* tetragonal magnesium dihydride, 600 K: r2SCAN phonon frequency below which 50% of the heat is carried 150 1/cm, phonon frequency below which 90% of the heat is carried 492 1/cm